{"compound": "Ta4ZrNbC2N4", "space_group": "Cm", "method": "r2SCAN+SOC", "volume [Å³/atom]": 12}
{"compound": "Mg2Pb3S5", "space_group": "R-3m", "method": "r2SCAN+rVV10", "volume [Å³/atom]": 23}
{"compound": "CsNO3", "space_group": "Pmmn", "system": "+2% biaxial strain in the (100) plane", "method": "r2SCAN+D3(BJ)", "remark": "without LO-TO splitting", "top optical phonon [cm-1]": 1411}
{"compound": "MgLaCu2", "space_group": "Fm-3m", "system": "+1.2% biaxial strain in the (111) plane", "method": "PBEsol", "remark": "without LO-TO splitting", "top optical phonon [cm-1]": 228}
{"compound": "LiCa2SbO", "space_group": "P4/mmm", "method": "MACE-MPA-0 (machine-learned potential)", "elastic constant C44 [GPa]": 52.06, "Poisson's ratio (Hill average)": 0.189, "longitudinal speed of sound in a polycrystal [km/s]": 5.629, "transverse speed of sound in a polycrystal [km/s]": 3.487, "elastic Debye temperature [K]": 420.2}
{"compound": "EuAgSeF", "space_group": "P4/nmm", "system": "+3% uniaxial strain along [110]", "method": "PET-OMat-S (machine-learned potential)", "remark": "without LO-TO splitting", "top optical phonon [cm-1]": 260}
{"compound": "AgLi2AsS4", "space_group": "I-42m", "method": "r2SCAN", "remark": "without LO-TO splitting", "top optical phonon [cm-1]": 397}
{"compound": "ordered LiIn0.5Al0.5Se2", "space_group": "I-4", "method": "r2SCAN", "mean electron mass [m_e]": 0.30}